beryllium telluride in F-43m, No. 216 by r2SCAN+rVV10 → computed widest DOS gap near the Fermi level EF 2.291 eV, computed occupied-unoccupied gap 2.291 eV [observed: band gap 2.8 eV (zinc blende, 300 K, indirect, optical reflection)]
Pt2 S1 Se3, arsenic incorporated on the selenium sublattice (site 2 of 2) in a sheet, 1 out of 12 by r2SCAN+SOC → computed widest DOS gap near the Fermi level EF 1.234 eV, computed occupied-unoccupied gap 0.000 eV
ScTeSe in Cmcm by SOGGA (remark: doubtful: it includes the strain energy of another functional's geometry) → ΔEf -1.18 eV atom⁻¹
In2 O5 Sn1 in Cmcm, No. 63 by r2SCAN+rVV10 → mean atomic volume 14.0 Å3/atom
Ir3 Rh1 Si4 in Pm, No. 6, germanium incorporated on the silicon sublattice (site 3 of 4), 1 out of 16 by OFR2 → density of electronic states g(E) within roughly 0.4 eV on either side of the Fermi level 0.375 states/eV per atom
ZrIr2Zn in Fm-3m, neutral Zn-on-Ir antisite, 32-atom cell by DFT (r2SCAN) → mean radial shift ⟨Δr⟩ of the defect's first neighbours (negative if inward) -0.002 Å, largest host-atom relaxation distance 0.018 Å
Hg1 Se6 Sn5 in C2/m, No. 12, neutral vacant selenium site (site 1 of 2), 36-atom supercell, referenced to the pure elements by DFT (r2SCAN) → E_f 0.30 eV
Al5 Cu3 in C2/m, No. 12, (100) face, 4.6 Å thick layer by DFT (r2SCAN) (remark: doubtful) → density of electronic states g(E) within roughly 0.2 eV on either side of the Fermi level 0.341 states/eV per atom
Ag1 La3 Pd2 in R-3c, No. 167, (11-20) face, 11.5 Å thick layer by r2SCAN+D3(BJ)-ATM → density of electronic states g(E) within roughly 0.2 eV on either side of the Fermi level 0.963 states/eV per atom
MnFe2Si in Fm-3m, Sn substituting for Fe, 1 in 16 by DFT (r2SCAN) (remark: doubtful: it includes the strain energy of another functional's geometry) → energy of substitution 3.54 eV
HfCuZn in P-62m, (10-10) surface, 11.7 Å film by BLYP → density of electronic states g(E) within roughly 0.2 eV on either side of the Fermi level 0.873 states/eV per atom
C7 N1 Nb2 Ti8 in Pm, No. 6, middle impurity pair by DFT-PBEsol → density of electronic states g(E) within roughly 0.4 eV on either side of the Fermi level 0.379 states/eV per atom, E_int of the pair (< 0 for attraction) 0.021 eV
C1 Hf3 N6 Zr4 in P1, No. 1, neutral vacant nitrogen site (site 2 of 6), 28-atom supercell, referenced to the pure elements by PET-MAD-S 1.6 (machine-learned potential) → E_f 3.38 eV
Bi2 Ge1 O5 in Cmc21, No. 36 by MACE-MPA-0 (machine-learned potential) → ΔEf -1.60 eV atom⁻¹
wurtzite magnesium selenide, iridium incorporated on the magnesium sublattice, 6.25% Ir substitution by SCAN+rVV10 → computed widest DOS gap near the Fermi level EF 1.250 eV, computed occupied-unoccupied gap 1.250 eV [observed: undoped MgSe (zinc blende, F-43m): band gap 4.05 eV (300 K)]
Cu2 Ge1 Hg1 S2 Se2 in Fmm2, No. 42, (110) face, 11.2 Å thick layer by hybrid DFT (HSE06) → E_vac − E_CBM 5.49 eV
Nb5 W1 in Cmmm, No. 65 by r2SCAN+SOC → density of electronic states g(E) within roughly 0.4 eV on either side of the Fermi level 1.171 states/eV per atom
C2 Hf1 Sb2 Sc3 in P3m1, No. 156, (11-20) face, 5.1 Å thick layer by hybrid DFT (HSE06) → density of electronic states g(E) within roughly 0.2 eV on either side of the Fermi level 0.315 states/eV per atom
Ge1 Se3 Sn1 in P21/c, No. 14, ultrathin sheet, 1 monolayer by hybrid DFT (HSE06) (remark: doubtful: it includes the strain energy of another functional's geometry) → ΔEf -0.36 eV atom⁻¹
Hg3 Se5 Zn2 in Cm, No. 8, cadmium incorporated on the mercury sublattice (site 2 of 3), 1 out of 9 by MS-B86bl (remark: doubtful: it includes the strain energy of another functional's geometry) → energy of substitution -0.75 eV
ZrNi2Al5 in C2/m, Hf substituting for Zr, 1 in 4 by hybrid DFT (HSE06) (remark: doubtful) → density of electronic states g(E) within roughly 0.4 eV on either side of the Fermi level 0.199 states/eV per atom
Er1 Zn1, thin film exposing the (110) face, t ≈ 7 Å, outermost Er atoms replaced with Y by DFT-PBEsol → density of electronic states g(E) within roughly 0.2 eV on either side of the Fermi level 1.668 states/eV per atom, spin polarization around the Fermi energy -39.53 %, max. atomic spin moment ms 2.495 μ_B
Al2 Ga3 Sb5 in C2, No. 5, germanium incorporated on the aluminum sublattice, 1 out of 8 by DFT (r2SCAN) → unit-cell parameter a 13.78 Å, lattice parameter b 6.171 Å, length of lattice vector c 9.745 Å, average nearest-neighbor distance at the 4-coordinate dopant site 2.714 Å, relative change in mean atomic volume 0.728 %
HfIrCuAl in F-43m by DFT (r2SCAN) → density of electronic states g(E) within roughly 0.4 eV on either side of the Fermi level 0.532 states/eV per atom